Simulation summary

Compound & Space group & Case & Method & Remark & Result \\
\hline
WMo$_{9}$ & P4/mmm, #123 & substitutional Ta on the W site, site fraction 1/4 & optPBE-vdW & - & density of states N(E) averaged over approximately E$_{F}$ ± 0.4 eV 0.634 states/eV per atom \\
D019 Co$_{3}$Pt & P6$_{3}$/mmc, #194 & neutral interstitial B, 24-atom supercell & DFT-PBEsol & - & density of states N(E) averaged over approximately E$_{F}$ ± 0.4 eV 0.918 states/eV per atom; spin polarization near E$_{F}$ -51.90 %; net spin magnetic moment per cell 31.64 μ_B; largest atomic spin magnetic moment 1.781 μ_B \\
Ca$_{3}$IrNi$_{6}$B$_{2}$ & C2/m, #12 & - & vdW-DF-cx & - & density of states N(E) averaged over approximately E$_{F}$ ± 0.4 eV 0.540 states/eV per atom \\
Zr$_{2}$FePt$_{9}$ & P4/mmm, #123 & - & DFT-r2SCAN & not the ground state & density of states N(E) averaged over approximately E$_{F}$ ± 0.4 eV 0.480 states/eV per atom; spin polarization near E$_{F}$ -25.42 %; largest atomic spin magnetic moment 3.707 μ_B \\
L12 PtCu$_{3}$ & - & - & DFT-r2SCAN & - & density of states N(E) averaged over approximately E$_{F}$ ± 0.4 eV 0.398 states/eV per atom \\
Mg$_{5}$Ag$_{2}$Zn & Pbam, #55 & - & HISS & - & density of states N(E) averaged over approximately E$_{F}$ ± 0.4 eV 0.248 states/eV per atom \\
MgNi$_{2}$O$_{4}$ & Cmcm, #63 & substitutional Sn on the Ni site, site fraction 1/12 & DFT-r2SCAN & - & density of states N(E) averaged over approximately E$_{F}$ ± 0.4 eV 0.185 states/eV per atom; spin polarization near E$_{F}$ 93.81 %; net spin magnetic moment per cell 12 μ_B; largest atomic spin magnetic moment 1.214 μ_B \\
HfIr$_{6}$Ga$_{5}$ & Immm, #71 & neutral Ir-on-Ga antisite defect (next to 4 Ga, 2 Hf and 8 Ir), 24-atom supercell & DFT-r2SCAN & - & density of states N(E) averaged over approximately E$_{F}$ ± 0.4 eV 0.349 states/eV per atom \\